Task: estimate the HSE result for a W atom occupying an Y lattice site in YAG (Al₅Y₃O₁₂).
Answer: ε(+3/+2) − Ev 1.35 eV, Ec − ε(+3/+2) 4.96 eV, ε(+2/+1) − Ev 2.85 eV, Ec − ε(+2/+1) 3.46 eV, ε(+1/0) − Ev 4.59 eV and Ec − ε(+1/0) 1.72 eV

Q: What does r²SCAN give for tetragonal Al₆AgSr(0 0 1) (space group P4/mmm, tetragonal) (terminated by half a plane of Sr over Al)?
A: The vertical relaxation of surface strontium (negative towards the centre of the slab) is -0.21 angstrom.

Q: What does HSE give for a defect pair of a Mg atom occupying an Al lattice site and a Ge atom occupying an Al lattice site in AlN?
A: The ε(+1/0) − Ev is 0.21 eV, the Ec − ε(+1/0) is 5.38 eV, the ε(0/−2) − Ev is 5.20 eV and the Ec − ε(0/−2) is 0.40 eV.

Q: What does r²SCAN+rVV10 with HSE06 band edges give for interstitial Ag in K3Ag3As2 (space group R-3m) (in the growth that favours it most)?
A: The formation energy at the VBM for charge state +1 is 0.72 eV, the formation energy at the VBM for charge state 0 is 2.30 eV and the formation energy at the VBM for charge state -1 is 4.25 eV.

Q: What does r²SCAN give for a self-trapped hole in monoclinic CaTe₃O₈ (space group C2/c, monoclinic)?
A: The E_trap is 0.41 eV, the Et − Ev is 1.27 eV and the lattice deformation energy is 0.86 eV.

Task: estimate the HSE result for a defect pair of a Hf atom occupying a Zr lattice site and an Al atom occupying a Zr lattice site in baddeleyite (ZrO₂) (remark: the host may rearrange around Al_Zr–Hf_Zr(+1)).
Answer: spin magnetic moment in the +1 charge state 2 μ_B

Q: What does r²SCAN with HSE06 band edges give for a S atom occupying an O lattice site in monoclinic Ta₂O₅ (space group Cm, monoclinic) (under growth conditions most conducive to the defect, on the 2a site at (0.59, 0, 0.37)) (remark: further charges may be stable)?
A: The formation energy at the VBM for charge state +4 is -8.41 eV, the formation energy at the VBM for charge state +3 is -5.94 eV, the formation energy at the VBM for charge state +2 is -3.63 eV, the formation energy at the VBM for charge state +1 is -1.36 eV and the formation energy at the VBM for charge state 0 is 0.14 eV.

Q: What does r²SCAN with HSE06 band edges give for a Li atom occupying a Ca lattice site in tetragonal CaSr₂BN₃ (space group P4/mmm, tetragonal)?
A: The ε(+3/+2) − Ev is 0.53 eV and the Ec − ε(+3/+2) is 1.17 eV.

Task: estimate the r²SCAN+U result for the (001) surface of Mn2Si(P2O7)2 (space group C2/c) (ending in O over O and P).
Answer: surface energy γ 0.9 J/m2

Task: estimate the r²SCAN+rVV10 result for triclinic InSe₃ (space group P1, triclinic).
Answer: energy per unit area required to peel a layer from the bulk 18.5 meV Å⁻², E_exf per atom 79 meV/atom, electrostatic potential step across the monolayer 0.08 eV, geometric thickness of one layer (without vdW radii) 4.96 angstrom and stacking period per layer in the parent crystal 6.65 angstrom

Q: What does r²SCAN+rVV10 with HSE06 band edges give for a Se-site vacancy in monoclinic InSiSe₃ (space group C2/m, monoclinic) (Wyckoff position 4i (0.31, 0, 0.39)) (remark: further charges may be stable; From another starting structure this defect rearranged the whole cell, so a lower form exists, its energies are upper limits, and its levels may be wrong)?
A: The ε(+2/+1) − Ev is 0.01 eV, the Ec − ε(+2/+1) is 1.24 eV, the ε(+1/0) − Ev is 0.21 eV and the Ec − ε(+1/0) is 1.04 eV.

Task: estimate the r²SCAN result for the (010) surface of CuGaTeS (space group Cc) (ending in Ga over TeS).
Answer: vertical relaxation of surface gallium (negative towards the centre of the slab) -0.61 angstrom

Task: estimate the HSE result for a defect pair of a H interstitial and a P atom occupying a Ge lattice site in zinc blende Si₀.₅Ge₀.₅ (space group F-43m, cubic) (ordered arrangement of the alloy atoms).
Answer: spin magnetic moment in the 0 charge state 0 μ_B

Task: estimate the r²SCAN result for a dilute Cu solute in SrPdSn3 (space group I4mm) (remark: it replaces Pd).
Answer: enthalpy of solution at saturation 0.14 eV and solute relaxation volume -2.6 Å³ per solute atom

Q: What does HSE give for Ga on Al's site next to Zn on Al's site in α-Al2O3 (space group R-3c) (remark: some electrons of Ga_Al–Zn_Al(-3) may be the host's own; some electrons of Ga_Al(-2) may be the host's own)?
A: The binding energy of the complex ((Ga(Al)–Zn(Al))⁻³ from Ga(Al)⁻² + Zn(Al)⁻¹, positive = bound) is -0.72 eV.

Q: What does HSE give for rhombohedral RhAuS₂(11-20) (space group R-3m, rhombohedral) (terminated by RhAuS2 over RhAuS2, from the bulk band edges)?
A: The conduction band minimum below the vacuum level is 4.6 eV.